Computed values

At the r2SCAN meta-GGA level, triclinic ZnBeMn11Ca5P12 in P1 shows a volume per atom of 19.0 Å3/atom.
At the r2SCAN meta-GGA level, trigonal ZrAl2MgN4 in P-3m1 shows a bulk modulus B0 of 190 GPa.